First-principles data

Calculations on a regular C-C bond near the interface of SiO2 on the polar faces of 4H-SiC (model 4) (1.1 Å into the 4H-SiC from interface 1, the Si face, (0001), of 4H-SiC against SiO2, at a site bonded to 1 C + 3 Si) with HSE06 (remark: one site in one model; this method missed its lab check) yield an isotropic part of the C-13 hyperfine tensor on the atom with the most spin, charge state -1 of 126.0 MHz.
With RPBE on rescaled r2SCAN geometries, we obtain for a pair of oxygen atoms substituting for nickel in off-center positions in AlNi (Pm-3m) (CsCl-type host, 108 lattice sites per supercell, O atoms separated by 2.52 Å and their sites by 4.05 Å, 2 host atoms adjacent to both, each O surrounded by 4 Al and 1 Ni) (remark: not checked against measurements; may include binding to the vacancy beside O; the interaction reaches far, so further shells and periodic images may matter) a binding energy Eb (positive values indicate an attractive interaction) of 0.440 eV.
With r2SCAN-D4/SMD//B3LYP-D4, we obtain for the wet chemical oxidation of the Ga-P bond in GaP (cluster model Ga(OH)2(H2O)-PH2) by aqueous H2O2 (stepwise oxidative pathway, 1 M etchant, 3 added explicit waters) (remark: this method missed its lab check; the change with temperature is unreliable; the metal has fewer neighbors than in many solids, so may react far more easily than its film; the metal may hold too few waters; ωB97M-V's barriers on metals are below measured ones) a log10(k_Eyring/s⁻¹) per bond at 80 °C with 1 mol/L etchant of 3.1.
With r2SCAN+rVV10, we obtain for monoclinic HfO2 of space group P21/c doped with La (6.25% of cation sites) and Si (3.12% of cation sites), compensated by vacancies on 1.56% of O sites (zero stress, one Hf29La2SiO63 special quasirandom structure (SQS)) a monoclinic β angle of 99.0 degrees and a unit-cell volume per cation site of 35.10 Å³.
With ωB97M(2) with measured sublimation enthalpies, we obtain for the reaction Ru(dmbd)(CO)3(g) → Ru(s) + dmbd(g) + 3 CO(g) (dmbd: 2,3-dimethylbutadiene) (remark: the same calculation in ωB97M-V missed its lab check) an enthalpy of reaction at 298 K of 2.33 eV.
With PBEsol, we obtain for the open ledge with line direction [11-2] on the (111)-oriented surface of Ir (Fm-3m) (unreconstructed monolayer-high step modeled by a (243) vicinal slab with 8.1 Å terraces, at the Ir site having 11 neighbors within a radius of 3.25 Å) an outward relaxation perpendicular to the vicinal surface relative to the bulk-terminated position of 0.06 Å, an average bond length change relative to bulk of -0.1 % and an εd − EF (occupied states only) of -3.59 eV.
Calculations on an interstitial Re atom (Re_{i}) in c-Si (charge -1, spin 1, about Td symmetry, nucleus: Si with 4 Si at 2.31 to 2.39 Å and 1 Re at 2.46 Å, 2.46 Å from the atom with the most spin, mean of 4 alike) with r2SCAN on HSE06 geometries (remark: sensitive to the k-mesh; the isotropic part lacks core polarization) yield an A_iso(²⁹Si) of -14.4 MHz and a ²⁹Si anisotropic HFCC A_aniso (A∥ = A_iso + 2A_aniso) of 4.71 MHz.
With optB88-vdW//rev-vdW-DF2, we obtain for Al(CH3)2F_ads on molybdenum (321) (remark: the same calculation in rev-vdW-DF2 missed its lab check on binding energies) a ΔG_ads (harmonic approximation, 200 °C, 10 Pa) of -0.90 eV, a ΔG_ads (harmonic approximation, 300 °C, 10 Pa) of -0.60 eV and a ΔG_ads (harmonic approximation, 400 °C, 10 Pa) of -0.31 eV.
With r2SCAN+rVV10, we obtain for EtCOOH adsorbed on bare Ge(100), with buckled dimers (p(2×2)) (intact molecule, surface coverage 0.78 nm^-2) a shortest O-Ge bond length between adsorbate and surface of 2.04 Å, a largest change in C-O bond length on adsorption of -0.052 Å and a largest change in O-H bond length on adsorption of 0.038 Å.
Calculations on As on O's site in MgO (Fm-3m) (neutral, 1 unpaired electron) with PBEsol (partly with r2SCAN force constants) + T-matrix and Boltzmann transport (remark: the same calculation in r2SCAN missed its lab check; leaves out scattering by the defect's spin or reorientation; sensitive to a small gap between the defect's levels) yield a lattice thermal conductivity (LTC) with 1 × 10^17 defects/cm^3 at T = 300 K of 54.2 W/m·K, a lattice thermal conductivity (LTC) with 1 × 10^18 defects/cm^3 at T = 300 K of 53.6 W/m·K, a κL at 300 K with 1 × 10¹⁹ defects/cm³ of 49.2 W/m·K, a 300 K lattice thermal conductivity at a defect density of 1E20 cm-3 of 32.2 W/m·K and a lattice thermal conductivity at 300 K for a defect concentration of 1 × 10²¹ cm⁻³ of 12.1 W/m·K.
Calculations on methoxo(methyl)bis(methylcyclopentadienyl)hafnium adsorbed on a full inhibitor layer of bis(dimethylamino)dimethylsilane (bound by SiMe2(NMe2)2 → SiC4H12N* + C2H6N*; 1.3 per nm²) on clean W(110) surface (surface cell area 1.48 nm²) with transition-state theory on optB88-vdW//r2SCAN+rVV10 (remark: not checked against measurements; with estimated vibrations) yield an Arrhenius activation energy Ea,des for desorption of the intact molecule, T = 250 °C of 0.85 eV, a log10 k_des (k_des in s⁻¹) for desorption of the intact molecule at 150 °C of 8.6, a log10 k_des (k_des in s⁻¹) for desorption of the intact molecule at 250 °C of 10.5 and a log10 k_des (k_des in s⁻¹) for desorption of the intact molecule at 350 °C of 11.8.
With r2SCAN+rVV10 on rev-vdW-DF2 geometries, we obtain for an ordered monolayer of the sulfonic acid C8H18O3S (R-SO3H → RSO3* + H*, R = octyl, H* on a surface anion) on bare (111) surface of Cu2O (remark: this kind of calculation missed its lab check; a non-stoichiometric surface may be more stable; at one density or more, not every molecule is bonded to the surface; at one density or more, protons moved, so the layer isn't quite the equation's product; at one density or more, includes a rearrangement of the surface) a surface density that minimises the energy per molecule, of the two values 3.23 and 4.84 of 3.23 molecules/nm².
Calculations on a Si atom (in C3H9Si; bonded to 3 C, and to N of the surface) of the adsorbed product of the step SiMe3(NMe2) → SiMe3* + NMe2* on clean (10-10) surface of AlN (coverage = 1.08/nm2) with PBEsol ΔSCF on r2SCAN+rVV10 geometries (remark: its lab check passed, but had no case like this; the product may have lower forms) yield a Si 2p3/2 BE (vs. E_vac of the adsorbate-free surface, one-point calibration to experiment) of 105.72 eV.
With vdW-DF2, we obtain for DMATMS adsorbed on the bare Al(111) surface (intact molecule, surface coverage 0.91 nm^-2) (remark: the same calculation in r2SCAN+rVV10 missed its lab check) an adsorption energy (negative if bound) of -0.47 eV.
With ωB97M-V/SMD//B3LYP-D4, we obtain for the aqueous cleavage of the Ge-H bond of GeH(GeH3)2-H (a cluster model of germanium) by HF2⁻ (3 further explicit waters, etchant at 1 mol/L, direct path with no adduct) (remark: this method missed its lab check; the change with temperature is unreliable; ωB97M-V's barriers for Ge and SiGe are far above those from measured etch rates) a Gibbs free energy barrier at 80 °C (largest rise from the reactants or any preceding minimum) of 142.9 kJ mol⁻¹ and a log10(k_Eyring/s⁻¹) per bond at 80 °C with 1 mol/L etchant of -8.3.
With r2SCAN+rVV10, we obtain for a free-standing (0001) film of 6 cation layers cut from hexagonal (P-3m1) La2O3 (indices defined for lattice constants 3.9, 3.9, 6.1 Å, nothing adsorbed) (remark: not checked against measurements) a mean surface M–(μ_3-O) bond distance of 2.35 Å and a mean QTAIM charge of surface O with 3 nearest-neighbour cations of -1.37 e.
With PBE0-D3(BJ), we obtain for the gas-phase reaction Ti(CH3CH(CH3)O)4 → Ti(CH3CH(CH3)O)3(CH3) + CH3CHO (remark: the same calculation in ωB97M-V missed its lab check on main-group barriers) a transition-state enthalpy relative to reactants at 298 K, one step of 235.9 kJ mol⁻¹ and a transition-state entropy relative to reactants at 298 K and 1 bar, one step of -7 J/(mol K).
With HSE06, we obtain for O on N's site in Ta3N5 (Cmcm) (on the 8f site with 3 Ta neighbours at a mean 2.01 Å, with the pure elements as reservoirs) (remark: not checked against measurements) a midgap formation energy of -3.57 eV, a most stable charge state with the Fermi level at midgap of 1 e and an E_form at the VBM (q = +1) of -4.71 eV.
With DD-PBE0 on HSE06 geometries, we obtain for a substitutional Cu impurity at the Si site (CuSi) in alpha-quartz SiO2 (charge -2, spin 1/2, about C2 symmetry, nucleus: O with 1 Si at 1.56 Å and 1 Cu at 1.92 Å, 1.92 Å from the atom with the most spin, mean of 2 alike) a ¹⁷O A_iso of -25.2 MHz, an A_dip(¹⁷O) (A∥ = A_iso + 2A_dip) of -5.16 MHz, an e²qQ/h for ¹⁷O of -3.28 MHz and a site spin magnetisation (Voronoi-cell integration) of 0.024 electrons.
With harmonic transition-state theory on rev-vdW-DF2, we obtain for the Cl dissociation step SiCl3N(C(CH3)(NCH(CH3)2))(CH(CH3)2)(ad) → SiCl2N(C(CH3)(NCH(CH3)2))(CH(CH3)2)(ad) + Cl(ad) on the Ni/Si-terminated NiSi(111) slab (remark: this method missed its lab check on barriers) a log10 of the reverse rate constant in s⁻¹ at 300 °C, per site at unit coverages of -7.6 and a log10 γ at 300 °C, γ = reaction probability per gas-surface collision of -3.7.
With LAK, we obtain for Ga5CoLu (P4/mmm) (geometry optimized at the r²SCAN level) a ρ₀λ product along a (constant mean free path approximation) of 14.1 ×10⁻¹⁶ Ω m², a resistivity–mean free path product for transport along c, constant-λ approximation of 30.7 ×10⁻¹⁶ Ω m² and a ρλ product (constant mean free path, from the direction-averaged conductivity) of 17.2 ×10⁻¹⁶ Ω m².
Calculations on Ta(NH2)Br2 adsorbed on the N-terminated (10-11) surface of ε-TaN with RPBE//rev-vdW-DF2 (remark: the same calculation in rev-vdW-DF2 missed its lab check) yield a formation energy ΔEf with respect to solid tantalum and gaseous HBr, NH3 and H2 of -3.99 eV.
Calculations on the Al vacancy (VAl) in CaAl4 (I4/mmm) with r2SCAN + transition-state theory with r2SCAN vibrations (remark: this method missed its lab check on diffusion in compounds; the barrier is too low for transition-state theory) yield a log₁₀(Dd / cm² s⁻¹) of the defect itself at 300 °C, perpendicular to the c axis of -4.2.
With HSE06 (partly with r2SCAN force constants) + T-matrix and Boltzmann transport, we obtain for a substitutional Li impurity at the Zn site (LiZn) in GaInZnO4 (R3m) (ordered structure, -1 charge state, defect concentration 1×10²⁰ cm⁻³, electron-phonon scattering neglected) (remark: the same calculation in r2SCAN missed its lab check on dopants that give free carriers; the defect's scattering is probably a little low; the real, disordered material conducts heat much less well) a ⟨τph-def⁻¹⟩ at 0.5 THz (IFC perturbation only) of 0.0018 ns⁻¹, a ⟨τph-def⁻¹⟩ at 1 THz (IFC perturbation only) of 0.036 ns⁻¹, a ⟨τph-def⁻¹⟩ at 1.5 THz (IFC perturbation only) of 0.23 ns⁻¹, a ⟨τph-def⁻¹⟩ at 2 THz (IFC perturbation only) of 1.1 ns⁻¹, a ⟨τph-def⁻¹⟩ at 3 THz (IFC perturbation only) of 24 ns⁻¹ and a ⟨τph-def⁻¹⟩ at 4 THz (IFC perturbation only) of 51 ns⁻¹.